{"formula": "ordered PbS₀.₇₅Se₀.₂₅ (010)", "sg": "P2₁/m", "case": "10.5 Å film", "xc": "HSE06", "computed direct band gap [eV]": 1.501}
{"formula": "FrNa₂AsS₄ (100)", "sg": "I4̄2m", "case": "10.8 Å film", "xc": "r2SCAN", "computed direct band gap [eV]": 2.436}
{"formula": "ordered Mg₀.₅Cd₀.₅S (112̄0)", "sg": "R3m", "case": "4.1 Å film", "xc": "PBEsol", "computed direct band gap [eV]": 2.677}
{"formula": "MgHg₂Se₃ (magnesium mercury selenide)", "sg": "Imm2", "case": "(100)-oriented surface, 10.8 Å film", "xc": "BEEF-vdW", "computed direct band gap [eV]": 1.018}